DFT results

r2SCAN on HSE06 geometries run on wurtzite AlN [P63mc], Mo on Al's site, charge +2, spin 1/2, about Cs symmetry, nucleus: N with 1 Mo at 1.91 Å and 3 Al at 1.94 to 1.97 Å, 1.91 Å from the atom with the most spin, mean of 2 alike finished: ¹⁴N NQCC = -0.76 MHz, local spin population from Voronoi analysis = 0.046 electrons
DD-PBE0 on HSE06 geometries run on hexagonal GaN, rhodium interstitial (Rh_i), charge 0, spin 1/2, about C1 symmetry, nucleus: N with 3 Ga at 1.85 to 2.10 Å and 1 Rh at 1.92 Å, 1.92 Å from the atom with the most spin (remark: the sign means little, as η is near 1) finished: ¹⁴N NQCC = -1.02 MHz